Computed values

Calculations on rhombohedral Sn2BiTaO6 (R-3) (constrained to the Pb2BiTaO6 lattice) with r²SCAN yield an electron effective mass m* of 1.29 m_0.